## VFe2Be (space group Fm-3m)
PBE results
total magnetic moment per atom: 0.21 Bohr magnetons per atom

## Mn3SSe2 (space group C2/m)
HSE06 results
total magnetic moment per atom: 0.00 Bohr magnetons per atom

## VNbTe4, two-dimensional crystal
PBE results
total magnetic moment per atom: 0.24 Bohr magnetons per atom

## TiIn (space group Pm-3m)
vdW-DF-cx results
remark: doubtful
total magnetic moment per atom: 0.00 Bohr magnetons per atom

## Rb2MnTe2 (space group Ibam), at p = 4 GPa
PBE results
total magnetic moment per atom: 1.00 Bohr magnetons per atom

## CoIrPt2CuAl5 (space group Pm)
revTPSS results
total magnetic moment per atom: 0.05 Bohr magnetons per atom

## BaSrCo4O8 (space group Imm2)
r²SCAN results
total magnetic moment per atom: 0.00 Bohr magnetons per atom

## ErSi2 (space group P6/mmm)
r²SCAN results
total magnetic moment per atom: 0.92 Bohr magnetons per atom